Within PET-OMat-S (machine-learned potential), neutral lithium in an interstitial position in NaIn2GaF6 (Fm-3m) (40-atom cell, chemical potentials of the pure elements) is found to have an energy of formation of -0.57 eV. Within DFT (PBEsol), a neutral N interstitial in Ti3HfCN3 (Pm-3m) (32-atom cell, from the pure elements) is found to have an energy of formation of 2.82 eV. Within hybrid DFT (HSE06), neutral hydrogen in an interstitial position in Ta13W3 (Amm2) (in the tungsten-rich limit, using a cell of 32 atoms) (remark: doubtful: it includes the strain energy of another functional's geometry) is found to have an energy of formation of -0.66 eV. Within DFT (PBEsol), neutral hydrogen in an interstitial position in Mo2CSi (P-6m2) (36-atom cell, chemical potentials of the pure elements) is found to have an energy of formation of 0.17 eV.